{"formula": "tetragonal Zr₂CaC₂O(001)", "sg": "P4/nmm", "xc": "r2SCAN", "surface formation energy [J/m^2]": 0.62}
{"formula": "orthorhombic ordered Pb₂Zr₀.₅Ti₀.₅O₆", "sg": "Cmmm", "xc": "r²SCAN+rVV10", "modulus of rigidity (G) [GPa]": 69, "elastic modulus (E) [GPa]": 183}
{"formula": "monoclinic Ca₃HgO₆", "sg": "C2", "xc": "r2SCAN", "crystallographic density Dx [g/cm³]": 4.70, "energy relative to competing phases [meV atom⁻¹]": 16, "atomisation energy per atom [eV/atom]": 4.42}
{"formula": "monoclinic Sr₂₃SiO₂₄", "sg": "Pm", "xc": "r2SCAN", "bulk modulus B0 [GPa]": 84}
{"formula": "Zr11N12", "sg": "R-3m", "xc": "r2SCAN", "V/N [Å³/atom]": 12.2}
{"formula": "tetragonal rhodium palladium zinc telluride Rh₇PdZn₆Te(001)", "sg": "P4mm", "xc": "r2SCAN", "r2SCAN molecular adsorption energy of H₂ [eV]": -0.53}
{"formula": "Ga3AlAs4", "sg": "I-42m", "case": "start: r²SCAN", "xc": "GW (G0W0@r²SCAN)", "calculated electronic band gap [eV]": 1.84, "observed": "Ga0.75Al0.25As (alloy, F-43m): band gap = 1.81 eV (film, 300 K, direct, reflectivity)"}
{"formula": "alpha-Na₂Si₂O₅", "xc": "r2SCAN", "formation energy per atom [eV/atom]": -2.72, "observed": "formation enthalpy = -589.22 kcal/mol, or -2.839 eV/atom (α, 298 K, form stable above 951 K)"}
{"formula": "orthorhombic ruthenium osmium aluminum silicide RuOs₃Al₄Si₂", "sg": "Amm2", "xc": "r2SCAN", "V/N [Å³/atom]": 13.3}
{"formula": "rhombohedral Zr₃Ir₄ intermetallic", "sg": "R3̄", "xc": "r2SCAN", "formation energy per atom [eV/atom]": -0.85}
{"formula": "rhombohedral barium tungsten oxide Ba₃W₂O₉", "sg": "R3̄c", "xc": "r2SCAN", "formation energy per atom [eV/atom]": -2.92}
{"formula": "hexagonal scandium nickel silicide Sc₂Ni₃Si", "sg": "P6₃/mmc", "xc": "r2SCAN", "formation energy per atom [eV/atom]": -0.73}